First-principles data

| crystal | system | functional | remark | largest free energy barrier at 25 °C measured from the reactants or any preceding minimum [kJ/mol] | log10 of the per-bond transition state theory rate in s⁻¹ at 25 °C in 1 M etchant |
|---|---|---|---|---|---|
| Al(OH)F(H2O)–OAl(OH)2(H2O) + H3O⁺(aq) (Al–O acid hydrolysis, Al2O3 cluster model) | 3 further explicit waters, etchant at 1 mol/L, hydrolysis | ωB97M-V/C-PCM//B3LYP-D4 | this method missed its lab check; the metal has fewer neighbors than in many solids, so may react far more easily than its film; the metal may hold too few waters; ωB97M-V's barriers on metals are below measured ones; forms with a further bridge, which can be much lower, were left out | 79.8 | -1.2 |
| Si–H bond cleavage in the silicon cluster model SiH(SiH3)2-H by HF2⁻ in aqueous solution | 4 further explicit waters, etchant at 1 mol/L, associative path | r2SCAN-D4/SMD//B3LYP-D4 | this method missed its lab check | 72.0 | 0.2 |